Calculated properties

- I-loss channel forming LaI2⁻ in DEA to gaseous LaI3: PBE0-D3(BJ)//ωB97X-D3(BJ) (remark: not checked against measurements) thermochemical onset at 0 K 2.43 eV
- dissociative electron capture by gaseous SiH3I to give SiH3 + I⁻: ωB97M-V//ωB97X-D3(BJ) (remark: not checked against measurements) thermochemical onset at 0 K 0.18 eV
- dissociative ionization of gaseous W(C6H6)(CO)3 by electron impact to give W(CO)3 + C6H6⁺ + 2 e⁻: ωB97M-V//ωB97X-D3(BJ) (remark: not checked against measurements) thermochemical onset at 0 K 12.51 eV
- Cu⁺ + NH2⁻ ion-pair channel in electron collisions with gas-phase Cu(NH2): r2SCAN-D4//ωB97X-D3(BJ) (remark: not checked against measurements) thermochemical onset at 0 K 10.32 eV
- gas-phase dissociative electron attachment e⁻ + AlMe2(GeH3) → AlMe(GeH3)⁻ + CH3: PBE0-D3(BJ)//ωB97X-D3(BJ) (remark: not checked against measurements) thermochemical onset at 0 K 1.94 eV
- ionizing electron–P(SH) collision yielding SH⁺ + P + 2e in the gas phase: B2GP-PLYP-D3(BJ)//ωB97X-D3(BJ) (remark: not checked against measurements; a ground state's spin is unsure) thermochemical onset at 0 K 12.95 eV
- O-loss channel forming CHF2⁻ in DEA to gaseous CHF2O, parent molecule: difluoromethoxy radical: r2SCAN-D4//ωB97X-D3(BJ) (remark: not checked against measurements) thermochemical onset at 0 K 3.84 eV
- the gas-phase dissociative ionization e⁻ + GaHF → GaH + F⁺ + 2 e⁻: PBE0-D3(BJ)//ωB97X-D3(BJ) (remark: not checked against measurements) thermochemical onset at 0 K 21.43 eV
- F-loss channel forming MoO2F⁻ in DEA to gaseous MoO2F2: CCSD(T)//ωB97X-D3(BJ) (remark: not checked against measurements; some of this molecule's thresholds have a large triples correction) thermochemical onset at 0 K 3.30 eV
- the gas-phase ion-pair formation e⁻ + GeHF3 → GeHF2⁺ + F⁻ + e⁻: PBE0-D3(BJ)//ωB97X-D3(BJ) (remark: not checked against measurements) thermochemical onset at 0 K 11.09 eV
- gas-phase ion-pair formation e⁻ + ZnHMe → ZnMe⁺ + H⁻ + e⁻: ωB97M-V//ωB97X-D3(BJ) (remark: not checked against measurements) thermochemical onset at 0 K 9.90 eV
- dissociative electron capture by gaseous CoOBr to give CoO + Br⁻: B2GP-PLYP-D3(BJ)//ωB97X-D3(BJ) (remark: not checked against measurements; spin-contaminated) thermochemical onset at 0 K 0.92 eV
- the gas-phase dissociative ionization e⁻ + SbI3 → SbI2 + I⁺ + 2 e⁻: CCSD(T)//ωB97X-D3(BJ) (remark: not checked against measurements) thermochemical onset at 0 K 12.23 eV
- dissociative electron ionisation of an isolated SiH2(SH) molecule into SiH(SH)⁺, atomic hydrogen and 2 outgoing electrons: r2SCAN-D4//ωB97X-D3(BJ) (remark: not checked against measurements) thermochemical onset at 0 K 11.08 eV
- dissociative electron capture by gaseous GaCl3(AsH3) to give GaCl2(AsH3) + Cl⁻: B2GP-PLYP-D3(BJ)//ωB97X-D3(BJ) (remark: not checked against measurements) thermochemical onset at 0 K 0.82 eV
- the gas-phase dissociative electron attachment e⁻ + MeSH → CH3⁻ + SH, parent molecule: methanethiol: PBE0-D3(BJ)//ωB97X-D3(BJ) (remark: not checked against measurements) thermochemical onset at 0 K 3.18 eV
- e + AlH(NH2)2 → NH2 + AlH(NH2)+ + 2e (dissociative ionization, gas phase): CCSD(T)//ωB97X-D3(BJ) (remark: not checked against measurements) thermochemical onset at 0 K 11.47 eV
- the gas-phase dissociative electron attachment e⁻ + SnOBr → SnO⁻ + Br: ωB97M-V//ωB97X-D3(BJ) (remark: not checked against measurements) thermochemical onset at 0 K 0.75 eV
- dissociative electron capture by gaseous VCl3I to give VCl2I + Cl⁻: PBE0-D3(BJ)//ωB97X-D3(BJ) (remark: not checked against measurements) thermochemical onset at 0 K -0.45 eV
- the gas-phase dissociative electron attachment e⁻ + HfCl3(OH) → HfCl3 + OH⁻: ωB97M-V//ωB97X-D3(BJ) (remark: not checked against measurements) thermochemical onset at 0 K 4.08 eV
- gas-phase ion-pair formation e⁻ + RhCp(CO)2 → Rh(CO)2⁺ + Cp⁻ + e⁻: B2GP-PLYP-D3(BJ)//ωB97X-D3(BJ) (remark: not checked against measurements; a ground state's spin is unsure) thermochemical onset at 0 K 10.23 eV
- gas-phase dissociative ionization e⁻ + SiF(NMe2)3 → Si(NMe2)3 + F⁺ + 2 e⁻: r2SCAN-D4//ωB97X-D3(BJ) (remark: not checked against measurements) thermochemical onset at 0 K 24.34 eV
- gas-phase dissociative ionization e⁻ + n-C6H14 → CH3CHCH2CH2CH2CH3 + H⁺ + 2 e⁻, parent molecule: hexane: PBE0-D3(BJ)//ωB97X-D3(BJ) thermochemical onset at 0 K 17.62 eV
- ion-pair production in the gas phase (e + CH3Cl → CH3⁺ + Cl⁻ + e): CCSD(T)//ωB97X-D3(BJ) (remark: not checked against measurements) thermochemical onset at 0 K 9.78 eV
- electron-impact fragmentation of Rh(CO)3(NO) gas into the anion Rh(CO)2(NO)⁻ and the cation CO⁺: PBE0-D3(BJ)//ωB97X-D3(BJ) (remark: not checked against measurements; the double hybrid and the other functionals disagree) thermochemical onset at 0 K 13.00 eV
- the gas-phase dissociative ionization e⁻ + HfCl(NH2) → Hf(NH2)⁺ + Cl + 2 e⁻: CCSD(T)//ωB97X-D3(BJ) (remark: not checked against measurements; the spin-orbit correction may lower a closed shell slightly too much) thermochemical onset at 0 K 11.55 eV
- the gas-phase dissociative electron attachment e⁻ + Zn(iPr)2 → Zn(iPr)⁻ + iPr: B2GP-PLYP-D3(BJ)//ωB97X-D3(BJ) (remark: not checked against measurements) thermochemical onset at 0 K 1.72 eV
- gas-phase ion-pair formation e⁻ + Mo(EtCp)(NO) → Mo(EtCp)⁺ (rearranged) + NO⁻ + e⁻: ωB97M-V//ωB97X-D3(BJ) (remark: not checked against measurements; a ground state's spin is unsure) thermochemical onset at 0 K 8.63 eV
- gas-phase dissociative ionization e⁻ + Ru(C4H6) → Ru + 1,3-C4H6⁺ + 2 e⁻, ligand: butadiene: PBE0-D3(BJ)//ωB97X-D3(BJ) (remark: not checked against measurements; an atom's spin-orbit lowering may be too small) thermochemical onset at 0 K 10.94 eV
- gas-phase ion-pair formation e⁻ + Sn(NMe2) → Sn⁺ + NMe2⁻ + e⁻: PBE0-D3(BJ)//ωB97X-D3(BJ) (remark: not checked against measurements) thermochemical onset at 0 K 9.21 eV
- gas-phase dissociative ionization e⁻ + InMe(vinyl) → InMe + C2H3⁺ + 2 e⁻: PBE0-D3(BJ)//ωB97X-D3(BJ) (remark: not checked against measurements) thermochemical onset at 0 K 10.14 eV
- I-loss channel forming FeI(CO)⁻ in DEA to gaseous FeI2(CO): ωB97M-V//ωB97X-D3(BJ) (remark: not checked against measurements; spin-contaminated) thermochemical onset at 0 K 0.77 eV